DFT results

Task: estimate the r2SCAN with HSE06 band edges result for the Ge(100)–TiH$_{2}$ interface (remark: this method failed its lab check).
Answer: E$_{c}$ − E$_{F}$ at the interface 0.56 eV and E$_{F}$ − E$_{v}$ at the interface 0.09 eV

Task: estimate the r2SCAN+rVV10 result for Y$_{2}$Ti$_{2}$O$_{7}$(110) grown on Ba$_{3}$MgNb$_{2}$O$_{9}$(11-20).
Answer: work of interfacial separation 1.16 J/m^2, minimum atom–atom distance between film and substrate 1.99 angstrom and interface dipole -0.26 eV

Task: estimate the HSE06 with spin–orbit coupling result for the interface of Ge with Zn$_{x}$Cd$_{1-x}$S (x = 0.8125), (110) orientation, at the in-plane lattice constant of ZnS$_{0.75}$Te$_{0.25}$.
Answer: VBO (first layer − the second layer) 2.224 eV, calculated band gap E$_{g}$ of the first layer 0.567 eV and calculated band gap E$_{g}$ of the second layer 2.859 eV

Q: What does r2SCAN give for the amorphous-SiO$_{2}$/mostly crystalline HfO$_{2}$ interface with an oxide layer of Ba and Y in a 50:50 ratio (remark: a learned potential made the glass)?
A: The V$_{t}$ shift is -1.091 V, the change in thickness on adding the layer is 2.862 angstrom and the per-cation energy referenced to the corresponding crystalline oxide is -0.833 eV.

Q: What does r2SCAN give for the AlGaAs$_{2}$(001)–GdB$_{2}$ interface?
A: The specific interfacial energy is 0.00 J/m^2.

Q: What does r2SCAN+rVV10 give for the rhenium trioxide-structured ReO$_{3}$(110)/Ag(001) interface?
A: The interface spacing is 1.76 angstrom.

Q: What does r2SCAN+rVV10 give for LaMg(110) grown on HgCdTe$_{2}$(100) [zincblende (110)]?
A: The minimum atom–atom distance between film and substrate is 2.86 angstrom and the interface dipole is -1.05 eV.

Task: estimate the HSE06 with spin–orbit coupling result for the interface of AlAs$_{1-x}$Sb$_{x}$ (x = 0.875) with InAs, (001) orientation, at the in-plane lattice constant of GaSb.
Answer: CBO (second layer − the first layer) -1.376 eV, VBO (first layer − the second layer) 0.131 eV, calculated band gap E$_{g}$ of the first layer 1.508 eV and calculated band gap E$_{g}$ of the second layer 0.263 eV

Q: What does r2SCAN+rVV10 with HSE06 band edges give for MgAl$_{2}$O$_{4}$(110) contacted by Nb(110) (remark: this method failed a lab check: a barrier's change between two metals on one substrate)?
A: The E$_{c}$ − E$_{F}$ at the interface is 2.45 eV and the E$_{F}$ − E$_{v}$ at the interface is 4.82 eV.

Task: estimate the HSE06 result for SiGe(110) deposited on AlGaAs$_{2}$(112) [zincblende (110)], coincidence cell 2 (remark: not checked against measurements).
Answer: VBO (film − the substrate) 0.56 eV and CBO (film − the substrate) -0.19 eV

Task: estimate the r2SCAN+rVV10 with HSE06 band edges result for InGaP$_{2}$(001) [zincblende (100)] deposited on PdS$_{2}$(001).
Answer: VBO (film − the substrate) 0.33 eV and CBO (film − the substrate) 1.20 eV

Q: What does r2SCAN+rVV10 with HSE06 band edges give for Pmc21 AlGaN2(100) [wurtzite (11-20)] on Fd-3m MgAl2O4(111)?
A: The VBO (film − the substrate) is 0.68 eV and the CBO (film − the substrate) is -2.20 eV.

Q: What does r2SCAN give for the Si(111)–NiAl interface?
A: The specific interfacial energy is 1.04 J/m^2.

Task: estimate the a dielectric-dependent hybrid with spin–orbit coupling result for the interface of AgTa$_{x}$Nb$_{1-x}$O$_{3}$ (x = 0.25) with K$_{x}$Na$_{1-x}$NbO$_{3}$ (x = 0.5), (001) orientation, at the in-plane lattice constant of K$_{0.5}$Na$_{0.5}$NbO$_{3}$.
Answer: VBO (first layer − the second layer) 0.649 eV, calculated band gap E$_{g}$ of the first layer 2.444 eV and calculated band gap E$_{g}$ of the second layer 3.067 eV

Q: What does r2SCAN+rVV10 give for TiO(20-1) grown on orthorhombic perovskite BaTiO$_{3}$(100) (remark: this method failed a lab check: work of separation)?
A: The work of interfacial separation is 3.25 J/m^2.

Task: estimate the r2SCAN+rVV10 result for the thortveitite-structured Y$_{2}$Si$_{2}$O$_{7}$(110)/Sn(100) interface (remark: this method failed a lab check: a work of adhesion's change between two substrates).
Answer: work of separation (WoS) 0.53 J/m^2, work of adhesion (capped at twice the metal surface energy) 0.53 J/m^2 and wetting angle θ 96 degrees